Calculated properties

Calculations on the neutral vanadium self-interstitial in Ta3NbV2C3 (#8) (27-atom cell) with rev-vdW-DF2 yield an electronic DOS in a window of about ±0.4 eV centered on the Fermi energy of 0.454 states/eV per atom.